Simulation summary

formula; system; method; remark; quadrupole coupling C_Q of ¹⁷O [MHz]
low-density a-InGaZnO4 (ρ = 5.24 g/cm³); "O atom (bonded to 3 In; 3.34 Å from the defect) at interstitial H (charge -1; as H on metal; nearest metals Ga at 1.6 Å, Zn at 1.7 Å, In at 3.3 Å, Ga at 3.4 Å and In at 3.4 Å)"; HSE06 on r²SCAN geometries; "such values missed their lab check; a learned potential made the glass; usually not the lowest form at this charge"; 5.33